| formula | symmetry | system | theory | remark | result |
|---|---|---|---|---|---|
| 4H-SiC | P63mc | W-on-Si substitution, 4H polytype, quasi-cubic (k) Si site, neutral, 2 unpaired electrons, 1e20 defects/cm³, averaged over directions | HSE06 (partly with r²SCAN force constants) + T-matrix and Boltzmann transport | the same calculation in r2SCAN missed its lab check; leaves out scattering by the defect's spin or reorientation; from a small supercell, whose images affect the defect strongly | lattice thermal conductivity at 300 K with defect scattering from the mass difference only 147 W m⁻¹ K⁻¹; κL (300 K, defect IFC perturbation only) 265 W m⁻¹ K⁻¹ |
| 2H-AlN | - | Sb-on-Al substitution, neutral, averaged over directions | r²SCAN + T-matrix and Boltzmann transport | this method missed its lab check | κL at 300 K with 1 × 10¹⁷ defects/cm³ 341 W m⁻¹ K⁻¹; phonon thermal conductivity at 300 K and a defect density of 1 × 10¹⁸ cm⁻³ 320 W m⁻¹ K⁻¹; lattice thermal conductivity at 300 K for a defect concentration of 1 × 10¹⁹ cm⁻³ 240 W m⁻¹ K⁻¹; κ_latt(300 K) at a defect concentration of 1×10²⁰ cm⁻³ 102 W m⁻¹ K⁻¹; κL at 300 K with 1 × 10²¹ defects/cm³ 26.9 W m⁻¹ K⁻¹ |
| wurtzite GaN | - | Au-on-Ga substitution, charge +1, 3 unpaired electrons, no free-carrier scattering, 1e20 defects/cm³ | HSE06 (partly with r²SCAN force constants) + T-matrix and Boltzmann transport | the same calculation in r2SCAN missed its lab check on dopants that give free carriers; the defect's scattering is probably a little low; leaves out scattering by the defect's spin or reorientation; from a small supercell, whose images affect the defect strongly | 300 K lattice thermal conductivity k⊥c 89.6 W m⁻¹ K⁻¹; κph(300 K) along c 86.5 W m⁻¹ K⁻¹ |
| alpha-Al2O3 | R-3c | Pt on Al's site, charge +1, no free-carrier scattering, 1e20 defects/cm³, averaged over directions | PBEsol (partly with r²SCAN force constants) + T-matrix and Boltzmann transport | the same calculation in r2SCAN missed its lab check on dopants that give free carriers | lattice thermal conductivity at 300 K with defect scattering from the mass difference only 25.8 W m⁻¹ K⁻¹ |